Computed values

compound & system & theory & remark & E^f at EF of the metal electrode, vs. O2 molecules [eV] \\
\hline
interstitial O in a stack with an a-HfO2 dielectric, TiN(111) top and bottom electrodes and 5.2 extra O per nm² & 1.3 Å from the electrode's outer plane at interface 1, 8.6×10¹³ per cm² & LAK & one site in one model; the defect moves or rebonds away from this site; includes a wider rearrangement of the stack; not checked against measurements & -5.93 \\